{"formula": "tetragonal O₈RuSnSr₄", "sg": "P4/mmm", "xc": "DFT-r2SCAN", "reflectance at 450 nm [%]": 15, "reflectance at 550 nm [%]": 17, "reflectance at 633 nm [%]": 13, "reflectance at 650 nm [%]": 13}
{"formula": "cubic CuPd₁₂Y₄", "sg": "Im3̄m", "xc": "DFT-r2SCAN", "reflectance at 450 nm [%]": 54, "reflectance at 550 nm [%]": 56, "reflectance at 633 nm [%]": 52, "reflectance at 650 nm [%]": 53}
{"formula": "Hf3RhCu2Al3", "sg": "P-62m", "xc": "DFT-r2SCAN", "reflectance at 450 nm [%]": 46, "reflectance at 550 nm [%]": 48, "reflectance at 633 nm [%]": 51, "reflectance at 650 nm [%]": 51}
{"formula": "orthorhombic AgBiSe₃", "sg": "Cmcm", "xc": "r2SCAN+rVV10", "reflectance at 450 nm [%]": 46, "reflectance at 550 nm [%]": 42, "reflectance at 633 nm [%]": 42, "reflectance at 650 nm [%]": 42}
{"formula": "tetragonal Al₂AuTc", "sg": "P4/mmm", "xc": "DFT-r2SCAN", "reflectance at 450 nm [%]": 32, "reflectance at 550 nm [%]": 47, "reflectance at 633 nm [%]": 52, "reflectance at 650 nm [%]": 52}
{"formula": "tetragonal Ag₂BiSbSr", "sg": "P4/nmm", "xc": "r2SCAN+rVV10", "reflectance at 450 nm [%]": 46, "reflectance at 550 nm [%]": 39, "reflectance at 633 nm [%]": 38, "reflectance at 650 nm [%]": 37}
{"formula": "tetragonal Ge₂IrMg₂", "sg": "P4/mbm", "xc": "DFT-r2SCAN", "reflectance at 450 nm [%]": 45, "reflectance at 550 nm [%]": 44, "reflectance at 633 nm [%]": 43, "reflectance at 650 nm [%]": 43}
{"formula": "monoclinic Bi₂Pd₆Pt", "sg": "C2/m", "xc": "DFT-r2SCAN", "reflectance at 450 nm [%]": 55, "reflectance at 550 nm [%]": 59, "reflectance at 633 nm [%]": 61, "reflectance at 650 nm [%]": 62}
{"formula": "tetragonal Al₄GaPd₃Sr₂", "sg": "P4̄m2", "xc": "DFT-r2SCAN", "reflectance at 450 nm [%]": 62, "reflectance at 550 nm [%]": 73, "reflectance at 633 nm [%]": 70, "reflectance at 650 nm [%]": 69}
{"formula": "monoclinic BiNi₂Te₃", "sg": "C2/m", "xc": "r2SCAN+rVV10", "reflectance at 450 nm [%]": 56, "reflectance at 550 nm [%]": 61, "reflectance at 633 nm [%]": 61, "reflectance at 650 nm [%]": 62}
{"formula": "orthorhombic Ir₅RhTi₂", "sg": "Pbam", "xc": "DFT-r2SCAN", "reflectance at 450 nm [%]": 67, "reflectance at 550 nm [%]": 62, "reflectance at 633 nm [%]": 59, "reflectance at 650 nm [%]": 58}
{"formula": "Ba2AgAu4Ga3", "sg": "P-4m2", "xc": "DFT-r2SCAN", "reflectance at 450 nm [%]": 62, "reflectance at 550 nm [%]": 65, "reflectance at 633 nm [%]": 63, "reflectance at 650 nm [%]": 63}